Calculated properties

crystal & case & method & remark & Arrhenius activation energy of molecular desorption (250 °C) [eV] & log10 of the rate constant of molecular desorption in s⁻¹ (150 °C) & log10 of the rate constant of molecular desorption in s⁻¹ (250 °C) & log10 of the rate constant of molecular desorption in s⁻¹ (350 °C) \\
\hline
SiOCH, modeled as methylated amorphous SiO$_2$ with 2.8 Si-CH$_3$ and 1.4 OH per nm² & RuO4 adsorbed on a full inhibitor layer of methanesulfonic acid (bound by MeSO3H + OH* → CH3SO3* + H2O; 0.7 per nm²), A = 1.45 nm² per cell & transition-state theory on HSE06-D3(BJ)//r2SCAN+rVV10 & not checked against measurements; one patch of a glass that a learned potential made; the slab may have a lower form; with estimated vibrations & 0.51 & 9.3 & 10.5 & 11.3 \\